Computed values

hydrolytic cleavage of the silicon–nitrogen bond of the SiCN model compound Si(NH₂)₃-N(CH₃)SiH₃ facilitated by aqueous H₃PO₄, 3 additional explicit water molecules, 1 M etchant, associative mechanism by r2SCAN-D4/SMD//B3LYP-D4 (remark: this method missed its lab check) → Gibbs energy of the eighth intermediate relative to the separated reactants (adduct, 25 °C) -52.3 kJ/mol, Gibbs energy of the product complex relative to the separated reactants (25 °C) -108.0 kJ/mol
AuCu3-type ScPd₃ by LAK (remark: not checked against measurements) → Fermi surface area summed over both spins 22.5 Å⁻², mean Fermi velocity 6.63 ×10⁵ m/s, density of states at the Fermi level 0.473 states/(eV atom)
H2O adsorbed on a free monolayer of WSe2, coverage 0.66 per nm², intact by r2SCAN+rVV10 → net Bader charge on the adsorbate -0.01 e, vacuum level shift on adsorption 0.21 eV
monoclinic hafnium dioxide, C(O), charge +3, spin 1/2, on the O site with 3 Hf at a mean 2.08 Å, about C1 symmetry, nucleus: O with 4 Hf at 2.07 to 2.30 Å, 4.16 Å from the atom with the most spin by r2SCAN on HSE06 geometries → quadrupole coupling eQVzz/h of ¹⁷O 0.79 MHz, net spin on the atom (in its Voronoi cell) 0.015 electrons
dissociative ionization of gaseous HfF₄(PH₃) by electron impact to give HfF₄ + PH₃⁺ + 2 e⁻ by B2GP-PLYP-D3(BJ)//ωB97X-D3(BJ) (remark: not checked against measurements) → thermochemical threshold energy at 0 K 10.19 eV
the second transition state in the aqueous cleavage of the B-O bond of BF2-OSi(OH)3 (a cluster model of borosilicate glass) by acid hydrolysis with H3O⁺, 3 further explicit waters, etchant at 1 mol/L, associative path; at this point: H transfer by B3LYP-D4/C-PCM → B-O distance (bond to the leaving group) 1.491 Å, magnitude of the imaginary frequency 437 cm-1
SiCl₃N(CH₃)₂/NbSi₂(101̄2) (Si-terminated) by detailed balance with unit sticking on rev-vdW-DF2 (remark: this method missed its lab check on binding energies) → log10 of the desorption rate constant in s⁻¹ (200 °C) 10.8, log10 of the desorption rate constant in s⁻¹ (300 °C) 11.9, log10 of the desorption rate constant in s⁻¹ (400 °C) 12.7
CHCHCHO* + O* → CCHCHO* + OH* step on the (111) surface of Cu by harmonic transition-state theory on rev-vdW-DF2 (remark: this method missed its lab check on barriers) → log10 of the forward rate constant in s⁻¹ (200 °C, per site at unit coverages) 4.6, log10 of the forward rate constant in s⁻¹ (300 °C, per site at unit coverages) 6.1, log10 of the forward rate constant in s⁻¹ (400 °C, per site at unit coverages) 7.2, log10 of the backward rate constant in s⁻¹ (300 °C, per site at unit coverages) 4.0
trimethylsilylated α-cristobalite SiO₂(101) (2.4 OSiMe3/nm², 2.4 OH/nm²), O atom (in a molecule with no bond to the surface; bonded to H and C; accepting an H bond from O, donating an H bond to O) of intact adsorbed MeOH, areal coverage of 0.61 per square nanometer by r2SCAN ΔSCF on r2SCAN+rVV10 geometries (remark: its lab check passed, but had no case like this; one of several forms of this termination) → core-level O 1s binding energy (from the vacuum level of the adsorbate-free surface, calibrated to one measured line) 537.82 eV, core-level O 1s binding-energy shift (relative to the substrate's own line) 0.55 eV, initial-state part of the O 1s shift (relative to the substrate's own line) 0.17 eV, final-state (screening) part of the O 1s shift (relative to the substrate's own line) 0.38 eV
carbon (Fd3̄m, #227), shear displacement of 1/2[11̄0] across the (111) slip plane, slip between the widely spaced atomic planes (shuffle) by PBEsol on r2SCAN geometries (remark: not checked against measurements) → unstable stacking fault energy (relaxed only along the normal) 9700 mJ/m²
dissociation of adsorbed CH₃CH into adsorbed CH₂CH and H on the Al/Sc-terminated Al₃Sc(111) surface by r2SCAN+rVV10//rev-vdW-DF2 (remark: the same calculation in rev-vdW-DF2 missed its lab check) → activation barrier from the adsorbed reactant 1.16 eV
zinc-blende Ge₀.₅Si₀.₅ (F4̄3m, #216), Nb(Ge), each chemical potential set to the energy per atom of the pure element by HSE06 (remark: a hybrid suits this metal reservoir poorly; not checked against measurements) → formation energy with Fermi level in mid gap 2.94 eV, most stable charge with Fermi level in mid gap -1 e, formation energy with Fermi level at valence band top (charge +1) 2.98 eV, formation energy with Fermi level at valence band top (charge 0) 3.12 eV, formation energy with Fermi level at valence band top (charge -1) 3.49 eV
theta-copper dialuminide, Pd(Cu) by r2SCAN (remark: not checked against measurements) → relaxation volume 4.9 Å³, slope of the formation energy with tensile biaxial strain in the (001) plane -31 meV/%, slope of the formation energy with tensile strain under uniaxial stress along [100] -10 meV/%
Cl⁻-induced Zr–O bond scission in the ZrO₂ model cluster Zr(OH)₃-OZr(OH)₃ in water, 3 additional explicit waters, etchant concentration 1 mol/L, via initial coordination of the entering group to the metal by B3LYP-D4/C-PCM (remark: this method missed its lab check; the metal has fewer neighbors than in many solids, so may react far more easily than its film; the metal may hold too few waters; ωB97M-V's barriers on metals are below measured ones; forms with a further bridge, which can be much lower, were left out) → Gibbs energy rise at 25 °C (between the two points that set ωB97M-V's barrier) 49.8 kJ/mol
Be-doped m-ZrO₂ (P21/c), 3.12 cat% Be, with 1.56% compensating O vacancies, film constrained in plane to the (111) net of the polar phase, biaxially strained by +2%, own lowest-energy orientation, alloy modeled by one Zr₃₁BeO₆₃ SQS by r2SCAN (remark: not checked against measurements) → calculated band gap (counting any defect levels) 4.03 eV
organosilicate glass (SiCOH) with 25% of the bridging O atoms replaced by CH₂ (Si₃₂C₁₆O₄₈H₃₂ supercell), one HCl molecule, lowest-energy solute site in one amorphous cell, centred 2.99 Å from the nearest atom of the solute-free host, minimum solute–host separation r(H–O) = 1.77 Å by PBE0-D3(BJ) on r2SCAN+rVV10 geometries (remark: not checked against measurements; the glass is a bond-switching model) → solution energy (from the free gas, negative if bound) -0.53 eV
a-Ga₂O₃, O atom (neighbours Ga at 1.84 Å (which has 4 O), Ga at 1.91 Å (3 O), Ga at 1.91 Å (5 O); 2.94 Å from the defect) at an O vacancy (charge +1; the missing O was bonded to 3 Ga; nearest metals Ga at 1.7 Å, Ga at 2.3 Å, Ga at 3.1 Å, Ga at 3.3 Å and Ga at 3.6 Å) by LAK on r2SCAN geometries (remark: not checked against measurements; a learned potential made the glass; this form is never the stable one in HSE06) → isotropic ¹⁷O hyperfine coupling -62.3 MHz, principal ¹⁷O hyperfine value (smallest in size) -52.4 MHz, principal ¹⁷O hyperfine value (middle in size) -52.5 MHz, principal ¹⁷O hyperfine value (largest in size) -82.0 MHz
cadmium(II) sulfide (P6₃mc, #186), four-layer cubic inclusion on (0001), two-interface total by HSE06 on r2SCAN geometries (remark: not checked against measurements) → fault energy 24.0 mJ/m²
B/P co-doped amorphous silica (3 B and 2 P per 14 Si, Si₂₈B₆P₄O₇₅ supercell), reaction B-O + H2 → B-H + H-O of one molecule with one B-O bond, at one 1.35 Å bond picked as typical, with the attacked B bonded to 3 O, and the leaving O to 1 B and 1 Si at an angle of 149° to the bond, before the molecule comes by r2SCAN+rVV10 (remark: the glass is a bond-switching model) → Bader charge of the attacked B 2.44 e, Bader charge of the leaving O -1.63 e
gaseous AlH2(SiH3)⁺, doublet, cation of: dihydrido(silyl)aluminium by ωB97X-D3(BJ) → Al-H distance (center to ligand) 1.560 Å, Al-Si distance 2.792 Å, H-Al-H angle 150 degrees, H-Al-Si angle 105 degrees
amorphous InGaZnO₄ quenched at 270 K/ps, Ga atom (neighbours O at 1.83, 1.86 and 1.93 Å; H at 1.59 Å; nearest metal Ga at 3.12 Å; 1.59 Å from the defect) at an O vacancy holding one H (charge +1; as H on metal; the missing O was bonded to 2 In, 1 Ga and 1 Zn; nearest metals Ga at 1.8 Å, Zn at 2.2 Å, In at 2.6 Å, In at 2.8 Å and Ga at 3.3 Å) by HSE06 on r2SCAN geometries (remark: such values missed their lab check; a learned potential made the glass) → quadrupole coupling C_Q of ⁷¹Ga 19.7 MHz, field-gradient asymmetry η 0.30
Ba-doped m-Hf₀.₅Zr₀.₅O₂ (P21/c), 3.12 cat% Ba, with 1.56% compensating O vacancies, film constrained in plane to the (111) net of the polar phase, biaxially strained by +3%, own lowest-energy orientation, alloy modeled by one Zr₁₆Hf₁₅BaO₆₃ SQS by r2SCAN+rVV10 → mean Bader charge of Ba 1.53 e, mean Bader charge of Hf 2.72 e, mean Bader charge of Zr 2.67 e, mean Bader charge of O -1.35 e
orthorhombic HfO₂(100)/amorphous SiO₂ stack, added O atom (bonded to 1 Si at 1.59 Å and 1 Hf at 2.06 Å with an angle of 98°; 0.6 Å into the amorphous SiO2 from the interface) at interstitial O (charge -2; 0.6 Å into the amorphous SiO2 from the interface) in a stack by HSE06 ΔSCF (remark: atoms' shifts narrowly missed their lab check; one small model of the interface; includes this model's interface dipole) → core-level O 1s binding-energy shift (relative to the mean line inside the orthorhombic HfO2 without the defect) -1.10 eV
hydroxylated anatase TiO₂(001) surface (4.7 terminal OH/nm²), C atom (in C6H6N; bonded to N and 2 C) of the adsorbed product of the step OH* + aniline → NHPh* + H2O, areal coverage of 0.78 per square nanometer by HSE06 ΔSCF on r2SCAN+rVV10 geometries (remark: not checked against measurements; the real surface's full reconstruction is left out; the product may have lower forms) → core-level C 1s binding-energy shift (relative to C bonded to N and 2 C in gaseous aniline) -0.59 eV
adsorbate layer of OH on Al₃Ti(110) with Al termination, supercell area of 1.4 nm² by optB88-vdW//rev-vdW-DF2 (remark: not checked against measurements) → mean formation energy per adsorbate (0.7 per nm², against H2O(g) and H2(g)) -1.36 eV
a-InGaZnO (In:Ga:Zn = 1:3:2) with one O atom replaced by F, O site, original bond lengths 1.85 Å (Ga), 2.09 Å (In), 2.09 Å (In) by DD-PBE0 (remark: a learned potential made the glass; not checked against measurements; one site in one model) → reaction energy of filling the O vacancy (negative if favourable) (from ½F2, charge 0 when empty and +1 when filled, Fermi level at the conduction band minimum) -3.51 eV, reaction energy of filling the O vacancy (negative if favourable) (from ½F2, charge +2 when empty and +1 when filled, Fermi level at the conduction band minimum) -4.63 eV
F-43m phase of InP with S-for-P substitution at 6.25% of the P positions (doping level 1.2×10²¹ cm⁻³), periodically repeated neutral impurity, at the pure host's r2SCAN+rVV10 lattice constants, SOC not included by HSE06 on r2SCAN geometries (remark: not checked against measurements) → number of free electrons per dopant 1, calculated band gap of the undoped host 1.389 eV
clean Si(111)-2×2 with adatoms, band of the antisymmetric C-H stretch of CH3 bonded to Si (2 modes per cell) at the reacting site after the step SiH3CH3(g) → SiH2CH3* + H* (at an adatom and the nearest rest atom (bare Si and bare Si)), 1.5 nm² surface cell by PBEsol (remark: not checked against measurements; the product may have lower forms) → infrared intensity (per cell, field normal to the surface) 0.2 km/mol
rearranged OH-terminated amorphous Al₂O₃ after adsorption of 3.6 HF/nm², removal of one surface atom as H2O(g), 1.11 nm² supercell by r2SCAN+rVV10 (remark: not checked against measurements; a rebuilt layer, which a real surface needn't reach; an upper bound; one patch of a glass that a learned potential made) → removal energy (at the easiest site found, with any ligands taken from the surface) 0.88 eV
bixbyite yttrium(III) oxide, interstitial Ga diffusion, path: the lowest for long-range travel, charge +1 by r2SCAN (remark: a rival form or path lies close; not checked against measurements) → migration barrier at a hydrostatic volume change of -1.5% 0.615 eV, migration barrier at a hydrostatic volume change of +1.5% 0.456 eV, migration barrier at -2% biaxial strain in the (001) plane in the most favourable orientation 0.502 eV, migration barrier at +2% biaxial strain in the (001) plane in the most favourable orientation 0.314 eV, migration barrier at -1% strain under uniaxial stress along [110] in the most favourable orientation 0.570 eV, migration barrier at +1% strain under uniaxial stress along [110] in the most favourable orientation 0.537 eV
gaseous Co(MeCp)(CO)2 by PBE0-D3(BJ) → dipole moment 2.86 D, HOMO energy -6.00 eV, calculated HOMO-LUMO gap 5.15 eV, zero-point energy 341.6 kJ/mol, standard entropy at 298 K 431 J/(mol K), harmonic wavenumber of the strongest infrared band 2131 cm-1
the gas-phase dissociation Si(OMe)3(StBu)⁻ (in loosely held pieces) → Si(OMe)3 + StBu⁻ by ωB97M-V//ωB97X-D3(BJ) (remark: not checked against measurements) → dissociation energy at 0 K 2.44 eV